CsI₂ in C2/m, #12 was studied in AM05, where its enthalpy of formation equals -1.17 eV/atom.
AlInLa₂Pd₄ in P3̄m1, #164 was studied in WC (remark: doubtful: it includes the strain energy of another functional's geometry), where its enthalpy of formation equals -0.78 eV/atom.
Within PBEsol, Ge₂LaPd₄ in P4₂/mnm, #136 is found to have an enthalpy of formation of -0.77 eV/atom.
Fe₂Ga₃Ir₄Pd₂Ti₄Zn in Fmm2, #42 was studied in BLYP (remark: doubtful: it includes the strain energy of another functional's geometry), where its enthalpy of formation equals -0.57 eV/atom.
Within PET-OMAD-S (machine-learned potential), GeMgY in I4/mmm, #139 is found to have an enthalpy of formation of -0.71 eV/atom.
PdAu3Cu2Sn8 in Pm was studied in HSE06, where its enthalpy of formation equals -0.14 eV/atom.
Within r2SCAN+D3(BJ), CuHf₄Zn₃ in P4/mmm, #123 is found to have an enthalpy of formation of -0.19 eV/atom.
Within optPBE-vdW, Ti4Ta4W3 in C2/m (remark: doubtful: it includes the strain energy of another functional's geometry) is found to have an enthalpy of formation of -0.02 eV/atom.
Fe4Pt3Ni2 in C2/m was studied in PBEsol, where its enthalpy of formation equals -0.14 eV/atom.
Al₂Ni₁₀S₃Se in Amm2, #38 was studied in LDA (remark: doubtful: it includes the strain energy of another functional's geometry), where its enthalpy of formation equals -0.53 eV/atom.
Bi₂CsF₇ in Cmmm, #65 was studied in HSE06, where its enthalpy of formation equals -2.57 eV/atom.
Within r2SCAN+D3(BJ)-ATM, BaGaLiP₂ in C2/m, #12 (remark: doubtful: it includes the strain energy of another functional's geometry) is found to have an enthalpy of formation of -0.96 eV/atom.